formula & space group & theory & remark & result \\
\hline
Li2BaI4 & C2/m & DFT-PBEsol & doubtful: two programs disagree under PBEsol & orientationally averaged effective hole mass (harmonic average) 1.113 mₑ \\
La4S4TeSe & No. 12 & SCAN+rVV10 & - & orientationally averaged effective hole mass (harmonic average) 1.516 mₑ; energy of mixing ΔE_mix (reference states: La2S2Te and La2S2Se, both in space group Immm) 9.719 meV per atom \\
AgIn2S3I & No. 8 & DFT-PBEsol & doubtful & orientationally averaged effective hole mass (harmonic average) 0.355 mₑ \\
PbHgSTe & No. 25 & DFT-r2SCAN & - & orientationally averaged effective hole mass (harmonic average) 0.802 mₑ \\